Hf2Mo3N6 [#193], (0001) facet
functional: r²SCAN
surface energy: 2.05 J/m²